Within GGA-PBE, Zr2HO3 (space group Pn-3m) (remark: doubtful: the cell and its end members may not have kept one structure) is found to have an E_mix (ref. ZrH2 and ZrO2, both Fm-3m) of 186.9 meV/atom.